According to r2SCAN, PbZnF6 (R-3) (remark: without LO-TO splitting) has a highest phonon wavenumber at q = 0 (without LO–TO splitting) of 544 cm^-1.
According to r²SCAN+rVV10 with independent particles and HSE06's gap, NaGaTe2 (I4/mcm) has an IPA optical dielectric constant of 8.34, a difference in optical absorption threshold between polarizations of 0.16 eV, a maximum theoretical power conversion efficiency (PCE) of a solar absorber layer 500 nm thick of 6.3 % and an optical absorption coefficient α at 589 nm of 0.26 per μm.
At the r2SCAN level, CeIrPt4Si (P4/mmm) shows a mass density of 16.30 g/cm³, an energy relative to competing phases of 81 meV per atom, a cohesive energy of the solid of 6.33 eV per atom and an electronic DOS g(EF) of 0.35 per eV per atom.
According to PBE, MnPt2 (Immm) has an enthalpy of formation of -0.32 eV per atom.
At the PBEsol level, LiZnSi (F-43m) shows a logarithmic average phonon frequency ω_log of 18.7 meV, a clean-limit London penetration depth of 35 nm, a superconducting coherence length in the clean limit of 808 nm, a superconducting gap variation over the Fermi surface of 18 % and a λep⟨(ħω)²⟩ of 324 meV².
According to PBEsol, for the best-conducting or the mean polarisation, NaBe2As2 (I4/mmm) (wavelength: 633, thickness: 10) has a lowest plasmon energy ħω_p (highest-conductivity or averaged polarization) of 2.37 eV.
According to HSE06, WMo2Te2O15 (P1) has a volume of 12.5 Å³ per atom.
According to r²SCAN+rVV10, Cu2ZnSiS4 (Pc) has a static dielectric constant of 8.7.